First-principles data

1. YRhTe (F-43m, cubic), holes: HSE06 + spin-orbit coupling Seebeck coefficient α for a doping density of 1e+18/cm³ at 600 K 471 μV K⁻¹, Seebeck coefficient α for a doping density of 1e+19/cm³ at 600 K 279 μV K⁻¹, Seebeck coefficient α for a doping density of 1e+20/cm³ at 600 K 124 μV K⁻¹
2. RhBr<sub>3</sub> (C2/m, monoclinic), T = 600 K: r²SCAN+rVV10 lattice thermal conductivity along the a axis within a single 100 nm grain 2.7 W/m·K, grain-interior phonon thermal conductivity parallel to b at 100 nm grain size 2.6 W/m·K, grain-interior phonon thermal conductivity parallel to c at 100 nm grain size 0.63 W/m·K
3. Sr<sub>2</sub>FeRhO<sub>6</sub> (R-3, rhombohedral): r²SCAN+U mean onsite force constant of the strontium atoms 88 N/m, mean onsite force constant of the iron atoms 191 N/m, mean onsite force constant of the rhodium atoms 587 N/m, mean onsite force constant of the oxygen atoms 160 N/m
4. Sr<sub>3</sub>Be<sub>2</sub>O<sub>5</sub> (P2<sub>1</sub>/c, monoclinic), holes: r²SCAN + spin-orbit coupling Seebeck coefficient α for a doping density of 1e+18/cm³ at 300 K 671 μV K⁻¹, Seebeck coefficient α for a doping density of 1e+19/cm³ at 300 K 473 μV K⁻¹, Seebeck coefficient α for a doping density of 1e+20/cm³ at 300 K 281 μV K⁻¹, Seebeck coefficient α for a doping density of 1e+21/cm³ at 300 K 116 μV K⁻¹
5. Li<sub>3</sub>NbO<sub>4</sub> (Pmn2<sub>1</sub>, orthorhombic), T = 300 K: r²SCAN lattice heat conductivity 13 W/m·K, monoisotopic lattice thermal conductivity 13 W/m·K, polycrystalline lattice thermal conductivity (100 nm grain size) 8.0 W/m·K, lattice thermal diffusivity α<sub>L</sub> 4.7 mm²/s, C<sub>V</sub> per unit volume 2.69 MJ/(m³ K), specific-heat-weighted anharmonic phonon linewidth in percent of frequency 1.5
6. Mg<sub>2</sub>TeO<sub>5</sub> (C2/c, monoclinic), T = 600 K: r²SCAN lattice thermal conductivity along the a axis within a single 100 nm grain 3.3 W/m·K, grain-interior phonon thermal conductivity parallel to b at 100 nm grain size 3.5 W/m·K, grain-interior phonon thermal conductivity parallel to c at 100 nm grain size 5.4 W/m·K
7. SrMg<sub>2</sub>MoN<sub>4</sub> (Pmn2<sub>1</sub>, orthorhombic), T = 300 K: r²SCAN lattice thermal conductivity (κ<sub>l</sub>) along [100] 12 W/m·K, lattice thermal conductivity along [010] 5.9 W/m·K, κ<sub>lat</sub> (c axis) 8.1 W/m·K
8. CuAsS2 (Pnma), at 300 K: r²SCAN+rVV10 lattice thermal conductivity along the a axis within a single 100 nm grain 2.1 W/m·K, grain-interior phonon thermal conductivity parallel to b at 100 nm grain size 2.8 W/m·K, grain-interior phonon thermal conductivity parallel to c at 100 nm grain size 1.0 W/m·K
9. NbP (I41md), electrons: r²SCAN + spin-orbit coupling (remark: The undoped crystal's own electrons and holes change the coefficient by 10 μV/K or more up to 10²⁰ per cm³ at 300 K, up to 10²¹ at 600 K and up to 10²¹ at 900 K, and the second set's often at heavier doping and lower temperature too. Those values hang on the overlap, and on giving electrons and holes the same relaxation time. r2SCAN can close a real gap. HSE06 gives these bands no gap) Seebeck coefficient α for a doping density of 1e+18/cm³ at 900 K -13 μV K⁻¹, Seebeck coefficient α for a doping density of 1e+19/cm³ at 900 K -14 μV K⁻¹, Seebeck coefficient α for a doping density of 1e+20/cm³ at 900 K -28 μV K⁻¹, Seebeck coefficient α for a doping density of 1e+21/cm³ at 900 K -87 μV K⁻¹
10. Sr2PrSbO6 (P21/c), at 300 K: r²SCAN lattice thermal conductivity (κ<sub>l</sub>) along [100] 2.4 W/m·K, lattice thermal conductivity along [010] 2.4 W/m·K, κ<sub>lat</sub> (c axis) 2.3 W/m·K
11. Na2Ga2GeS6 (Fdd2): r²SCAN (remark: signs depend on the cell's orientation) piezoelectric coefficient e15 0.16 C m⁻², piezoelectric coefficient e24 -0.65 C m⁻², piezoelectric coefficient e31 0.04 C m⁻², piezoelectric coefficient e32 -0.15 C m⁻², piezoelectric coefficient e33 0.10 C m⁻²
12. Cu<sub>2</sub>GaBSe<sub>4</sub> (I-4, tetragonal), T = 300 K: r²SCAN lattice heat conductivity 5.4 W/m·K, monoisotopic lattice thermal conductivity 5.5 W/m·K, polycrystalline lattice thermal conductivity (100 nm grain size) 2.6 W/m·K, lattice thermal diffusivity α<sub>L</sub> 2.8 mm²/s, C<sub>V</sub> per unit volume 1.94 MJ/(m³ K), specific-heat-weighted anharmonic phonon linewidth in percent of frequency 1.9